Simulation summary

bilayer of H-MoSeTe (Se-Mo-Te from the bottom) midway between AbA BaB and AbA CbC stacking, stacking listed bottom to top, anions in uppercase by LDA (remark: not checked against measurements) → ΔE relative to AbA BaB stacking 40.69 meV per unit cell, vdW gap d_vdW (atomic plane to atomic plane) 3.360 Å, change in electrostatic potential from the bottom vacuum to the top vacuum 1239.4 mV